Calculations on the second transition state of Si-O bond breaking during aqueous etching of SiO₂ with HF (modeled by the Si(OH)₃-OSiH₃ cluster) (4 further explicit waters, etchant at 1 mol/L, associative path; at this point: H transfer) with ωB97M-V/SMD//B3LYP-D4 yield a bond order (Wiberg) of the Si–O linkage to the departing fragment of 0.41, an intrinsic atomic orbital (IAO) charge on the Si center of 1.91 e and an intrinsic atomic orbital (IAO) charge of the departing oxygen of -0.90 e.